PBEsol on HSE06 geometries gives interstitial Ti in 4H-silicon carbide (4H polytype, charge +3, spin 1/2, about Cs symmetry, nucleus: C with 4 Si at 1.91 to 2.13 Å and 1 Ti at 1.96 Å, 1.96 Å from the atom with the most spin) (remark: a mean over unlike nuclei or directions) a ¹³C Fermi contact term a of -3.95 MHz, a ¹³C anisotropic hyperfine parameter b (A∥ = a + 2b) of -1.50 MHz and a net unpaired spin inside the atomic Voronoi polyhedron of 0.032 electrons.